Simulation summary

Compound	Case	Functional	Remark	Result
bare Pt(111)	reaction Hf(OiPr)4 → Hf(OiPr)3* + OiPr* (Hf(OiPr)4 = tetraisopropoxohafnium), 1.67 nm² cell	r2SCAN+rVV10	this method missed its lab check on barriers; the saddle may be that of another motion	apparent activation energy relative to the separated reactants -2.19 eV
hydroxylated monoclinic ZrO2(-111), with 4.5 bridging OH per nm², carrying the product of O-H* + Ru(EtCp)(dmpd) → O-Ru(EtCp)* + Hdmpd	reaction Ru(EtCp)* + H2 → RuH(EtCp)* + H* (with that H on an atom that held the fragment), 1.33 nm² of surface per supercell	rev-vdW-DF2//r2SCAN+rVV10	not checked against measurements; the reference surface relaxed to a lower form; the surface rearranged as it relaxed	reaction energy with the products still adsorbed, referenced to the separated reactants -0.58 eV
hydroxylated monoclinic HfO2(-111), with 2.3 terminal OH and 2.3 bridging OH per nm²	reaction Hf(NMe2)4 → Hf(NMe2)3* + NMe2* (Hf(NMe2)4 = tetrakis(dimethylamido)hafnium) at a full inhibitor layer of aniline (bound by aniline + OH* → C6H6N* + H2O; 4.6 per nm²), less one molecule per cell,, 1.31 nm² cell, gas at 10 Pa	transition-state theory on optB88-vdW//r2SCAN+rVV10	not checked against measurements; from a constrained structure, not a true saddle; with estimated vibrations	common logarithm of the forward reaction rate coefficient (per second, from the adsorbed state) at 250 °C -35.2
bare Mo(110)	MoF6 adsorbed on a full inhibitor layer of pyridine (bound by pyridine → C5H4N* + ½ H2; 4.6 per nm²), less one molecule per cell,, 1.54 nm² cell, gas at 10 Pa	transition-state theory on optB88-vdW//r2SCAN+rVV10	not checked against measurements; the inhibitors move aside, over an unknown barrier; with estimated vibrations	log10(θ) at adsorption-desorption equilibrium for the intact molecule, 400 °C, reactions ignored 0.0
amorphous Ta$_{2}$O$_{5}$ with 4.7 OH/nm²	reaction Ru(PhEt)(Et-chd) → RuC8H12* + C8H10* (and then C8H10 leaves to the gas; Ru(PhEt)(Et-chd) = (1-ethyl-1,4-cyclohexadiene)(ethylbenzene)ruthenium), at a gas pressure of 10 Pa, in a 1.27 nm² simulation cell	transition-state theory on HSE06-D3(BJ)//r2SCAN+rVV10	r2SCAN+rVV10 missed its lab check on sticking probabilities; a lower path may exist; an upper limit; crowded by its periodic images; one patch of a glass that a learned potential made; the saddle may be that of another motion; the slab has a lower form	log10(net TOF / s⁻¹) at 150 °C, without competing reactions -9.1; log10(net TOF / s⁻¹) at 250 °C, without competing reactions -4.9; log10(net TOF / s⁻¹) at 350 °C, without competing reactions -3.5; log10(net TOF / s⁻¹) at 450 °C, without competing reactions -3.2
W native oxide, modeled as a-WO$_{3}$ with 4.1 OH/nm²	reaction O-[C5H13O2Si]* + MoCl5 → O-MoCl4* + [C5H13O2Si]Cl at a full inhibitor layer of trimethoxy(propyl)silane (bound by Si(nPr)(OMe)3 + H* → SiC5H13O2* + CH4O; 2.0 per nm²), less one molecule per cell,, at a gas pressure of 10 Pa, in a 1.46 nm² simulation cell	transition-state theory on r2SCAN+rVV10	not checked against measurements; an unconfirmed saddle; one patch of a glass that a learned potential made; with estimated vibrations	base-10 logarithm of the Arrhenius A factor for reaction from the adsorbed precursor state in s⁻¹ at 400 °C 13.2; common logarithm of the forward reaction rate coefficient (per second, from the adsorbed state) at 400 °C 2.0
wurtzite CoO(0001) with 5.7 bridging OH per nm² (a model of cobalt's native oxide)	reaction O-H* + MoO2Cl2 → O-MoO2Cl* + HCl at a full inhibitor layer of 3-hexyne (bound by hexyne + H* → C6H11*; 2.8 per nm²), less one molecule per cell,, 1.40 nm² cell	HSE06-D3(BJ)//r2SCAN+rVV10	not checked against measurements; other bonds change too	reaction energy with the products still adsorbed, referenced to the separated reactants -1.72 eV; E(separated products) − E(separated reactants) -1.78 eV
amorphous SiO2 with 4.1 OH per nm²	reaction [C4H12NSi]* + Mo(MeCp)(CO)2(NO) → [C4H12NSi]Mo(MeCp)(CO)(NO)* + CO (Mo(MeCp)(CO)2(NO) = dicarbonyl(methylcyclopentadienyl)(nitrosyl)molybdenum) at a full inhibitor layer of bis(dimethylamino)dimethylsilane (bound by SiMe2(NMe2)2 + H* → SiC4H12N* + C2H7N; 2.1 per nm²), 1.45 nm² cell	ωB97M-V//r2SCAN+rVV10	not checked against measurements; an unconfirmed saddle; one patch of a glass that a learned potential made; the slab has a lower form	apparent activation energy relative to the separated reactants 0.98 eV; barrier height measured from the adsorbed state 1.83 eV
AlN(0001), with NH2 on three in four of the top Al atoms and NH3 on the rest, carrying the product of N-H* + Ru(dmpd)2 → N-Ru(dmpd)* + Hdmpd	H2 adsorbed, at a gas pressure of 10 Pa, in a 1.00 nm² simulation cell	transition-state theory on optB88-vdW//r2SCAN+rVV10	not checked against measurements; the polar slab has an unscreened field; the precursor's own reaction is doubtful; the reference surface relaxed to a lower form	log10(θ) at adsorption-desorption equilibrium for the intact molecule, 250 °C, reactions ignored -6.4
bare CoSi$_{2}$(111) with the surface stacking sequence Si/Co/Si	reaction [C6H6N]* + MoCl5 → Cl* + [C6H6N]MoCl4 at a full inhibitor layer of aniline (bound by aniline → C6H6N* + H*; 3.6 per nm²), less one molecule per cell,, at a gas pressure of 10 Pa, in a 1.10 nm² simulation cell	transition-state theory on optB88-vdW//r2SCAN+rVV10	not checked against measurements; from a constrained structure, not a true saddle; with estimated vibrations	log10(net TOF / s⁻¹) at 250 °C, without competing reactions 1.8; log10(net TOF / s⁻¹) at 400 °C, without competing reactions 4.1; log10(net TOF / s⁻¹) at 550 °C, without competing reactions 4.0
clean W(110) surface	tetraisopropoxohafnium adsorbed on a full inhibitor layer of butanethiol (bound by BuSH → C4H9S* + ½ H2; 6.1 per nm²), 1.48 nm² of surface per supercell	r2SCAN+rVV10	-	shortest distance from the molecule's O to an inhibitor's H 2.43 Å; z(Hf, precursor) − z(top heavy atom, undisturbed layer) 3.7 Å; total Bader charge of the adsorbed molecule 0.00 e
amorphous Si$_{3}$N$_{4}$ with F and NH surface densities of 4.3 and 4.3 nm⁻², respectively	reaction RuCp2 → Ru(C5H5)* + C5H5* (opening one of the surface's Si-N bonds; RuCp2 = bis(cyclopentadienyl)ruthenium), at a gas pressure of 10 Pa, in a 1.16 nm² simulation cell	transition-state theory on rev-vdW-DF2//r2SCAN+rVV10	this method missed its lab check on sticking probabilities; a higher saddle may lie on the way; crowded by its periodic images; its edge-sharing tetrahedra may be unusually reactive; one patch of a glass that a learned potential made; the saddle covers only part of the step; the slab has a lower form; with estimated vibrations	common logarithm of the forward reaction rate coefficient (per second, from the adsorbed state) at 250 °C -13.8
clean (100) surface of TiN	reaction Mo(cht)(CO)3 → C10H7MoO3* + H* (by C-H scission, on the surface's metal atoms; Mo(cht)(CO)3 = tricarbonyl(cycloheptatriene)molybdenum) at a full inhibitor layer of 3-hexyne (bound by hexyne → C6H9* + ½ H2; 2.8 per nm²), at a gas pressure of 10 Pa, in a 1.78 nm² simulation cell	transition-state theory on rev-vdW-DF2//r2SCAN+rVV10	not checked against measurements; with estimated vibrations	activation energy for reaction out of the adsorbed state from the Arrhenius equation at 250 °C 2.35 eV; common logarithm of the forward reaction rate coefficient (per second, from the adsorbed state) at 250 °C -11.9; log10 of the reaction probability per impingement at T = 250 °C -26.4
clean Ru(0001) surface	TiI4 adsorbed on a full inhibitor layer of aniline (bound by aniline → C6H6N* + ½ H2; 1.9 per nm²), 1.57 nm² of surface per supercell	r2SCAN+rVV10	not checked against measurements	molecular ΔE$_{ads}$ (negative for binding) -3.57 eV
Si(100)-2×1 fully covered by H–Si–Si–NH$_{2}$ dimers with the same orientation along the row	tricarbonyl(trimethylenemethane)ruthenium adsorbed on a full inhibitor layer of butanethiol (bound by BuSH + NH2* → C4H9S* + NH3; 3.4 per nm²), less one molecule per cell,, 1.18 nm² of surface per supercell	transition-state theory on rev-vdW-DF2//r2SCAN+rVV10	not checked against measurements; with estimated vibrations	common logarithm of k$_{des}$ in s⁻¹ for the molecularly adsorbed species leaving intact at 150 °C 12.4
hydroxylated hexagonal La2O3(0001), with 10.0 OH per nm²	reaction MoCl5 → MoCl4* + Cl*, 1.20 nm² cell	ωB97M-V//r2SCAN+rVV10	r2SCAN+rVV10 missed its lab check on barriers; a higher saddle may lie on the way; a lower path may exist; includes a rearrangement of the surface; other bonds change too; the slab has a lower form; the surface has many forms, and lower ones may exist	barrier height measured from the adsorbed state 0.28 eV